Calculated properties

Q: What does TPSS give for Ag1 Ca2 Sc1 Te4 [P2/m, no. 10]?
A: The ΔE<sub>f</sub> is -1.2 eV/atom.

Q: What does r2SCAN meta-GGA give for TiNiCu2 [P21/m]?
A: The ΔE<sub>f</sub> is -0.1 eV/atom.